Calculated properties

Task: estimate the HSE06 result for a neutral missing Al atom (site 7 of 7) in ordered In0.125Al0.875P0.25As0.75 (space group R3m) (relative to the pure elements, supercell of 48 atoms) (remark: doubtful: it includes the strain energy of another functional's geometry).
Answer: formation energy 5.13 eV

Task: estimate the HSE06 result for a neutral H interstitial in Au4Cu (space group C2/m) (30-atom cell, Au-rich) (remark: doubtful: it includes the strain energy of another functional's geometry).
Answer: formation energy 0.86 eV

Q: What does HSE06 give for a neutral missing Y atom in YHfNi intermetallic (space group P4/nmm) (relative to the pure elements, supercell of 24 atoms) (remark: doubtful: it includes the strain energy of another functional's geometry)?
A: The formation energy is 3.06 eV.

Q: What does MACE-MPA-0 (machine-learned potential) give for a neutral missing P atom (site 2 of 5) in ordered In0.375Ga0.625P (space group Amm2) (relative to the pure elements, supercell of 32 atoms)?
A: The formation energy is 1.97 eV.

Task: estimate the SCAN result for a neutral missing W atom (site 2 of 2) in niobium tungsten silicide NbW3Si8 (space group P4/mmm) (relative to the pure elements, supercell of 48 atoms) (remark: doubtful: it includes the strain energy of another functional's geometry).
Answer: formation energy 3.78 eV

Task: estimate the PBEsol result for a neutral Pt antisite on the Zn site in AlZn2PdPt2Ti3 (space group Amm2) (relative to the pure elements, supercell of 27 atoms).
Answer: formation energy -0.73 eV

Q: What does r2SCAN give for a neutral missing Be atom in B2 TiBe (64-atom supercell, Be-rich conditions)?
A: The formation energy is 1.83 eV.

Task: estimate the SOGGA result for a neutral B interstitial in Mg2AuIn intermetallic (space group P4/mmm) (relative to the pure elements, supercell of 32 atoms) (remark: doubtful: it includes the strain energy of another functional's geometry).
Answer: formation energy 2.15 eV

Q: What does MACE-MPA-0 (machine-learned potential) give for a neutral Ni antisite on the Al site (next to 6 Al, 4 Mo and 2 Ni) in TiMoNi2Al4 intermetallic (space group Pmm2) (relative to the pure elements, supercell of 32 atoms)?
A: The formation energy is 0.49 eV.

Task: estimate the r2SCAN+D3(BJ) result for a neutral Sn self-interstitial in ordered SnS1.5Te0.5 (space group P3m1) (relative to the pure elements, supercell of 24 atoms).
Answer: formation energy 0.24 eV

Q: What does r2SCAN give for a neutral missing Sn atom in Rh5Sn intermetallic (space group Cmmm) (36-atom supercell, Rh-rich conditions)?
A: The formation energy is 2.35 eV.

Task: estimate the rev-vdW-DF2 result for a neutral Hf-on-Zr antisite in HfZrO2Se2 (space group Pmm2) (24-atom cell, from the pure elements) (remark: doubtful: it includes the strain energy of another functional's geometry).
Answer: formation energy -0.36 eV

Q: What does PBEsol give for a neutral Sn interstitial in CuIn2Sn2 (space group C2/c) (30-atom cell, from the pure elements) (remark: doubtful)?
A: The formation energy is 0.92 eV.

Task: estimate the r2SCAN result for a neutral missing La atom (next to 4 Au and 3 Pt) in La4Pt3Au intermetallic (space group Pmm2) (relative to the pure elements, supercell of 32 atoms).
Answer: formation energy 2.75 eV

Task: estimate the MACE-MPA-0 (machine-learned potential) result for a neutral Pt antisite on the Ge site (site 1 of 2) in platinum digermanide (PtGe2) (space group P-1) (36-atom supercell, Ge-rich conditions).
Answer: formation energy 2.19 eV

Q: What does r2SCAN+rVV10 give for a neutral missing Ni atom (14-fold site) in Au2Ni3Sn2 intermetallic (space group R-3m) (relative to the pure elements, supercell of 28 atoms)?
A: The formation energy is 0.07 eV.

Q: What does HSE06 give for a neutral Ga self-interstitial in titanium gallium carbide Ti3GaC (space group Cmmm) (relative to the pure elements, supercell of 30 atoms) (remark: doubtful: it includes the strain energy of another functional's geometry)?
A: The formation energy is 1.43 eV.

Task: estimate the r2SCAN+SOC result for a neutral missing Nb atom (site 3 of 3) in Nb3Hf5CN7 (space group Pm) (relative to the pure elements, supercell of 32 atoms) (remark: doubtful: it includes the strain energy of another functional's geometry).
Answer: formation energy 0.29 eV

Task: estimate the MS0 result for a neutral W vacancy in HfWCr4 (space group F-43m) (24-atom cell, from the pure elements).
Answer: formation energy 4.31 eV

Task: estimate the mBEEF result for a neutral missing Ni atom in magnesium nickel boride Mg2Ni3B (space group R-3m) (relative to the pure elements, supercell of 24 atoms) (remark: doubtful: it includes the strain energy of another functional's geometry).
Answer: formation energy 1.94 eV

Q: What does rev-vdW-DF2 give for a neutral S antisite on the Se site (site 2 of 2) in a sheet of Zr3S2Se4 (relative to the pure elements, supercell of 27 atoms) (remark: doubtful: it includes the strain energy of another functional's geometry)?
A: The formation energy is -0.54 eV.

Task: estimate the HSE06 result for a neutral Cs interstitial in CsMnBiCl6 (space group P312) (27-atom cell, from the pure elements) (remark: doubtful: it includes the strain energy of another functional's geometry).
Answer: formation energy -0.57 eV

Q: What does LDA give for a neutral Se vacancy in Zn3SSeTe (space group Imm2) (30-atom cell, from the pure elements) (remark: doubtful: it includes the strain energy of another functional's geometry)?
A: The formation energy is 3.86 eV.

Task: estimate the r2SCAN+D3(BJ)-ATM result for a neutral As-on-Ta antisite in Ba2TaAs3 (space group Cmcm) (24-atom cell, from the pure elements).
Answer: formation energy 3.07 eV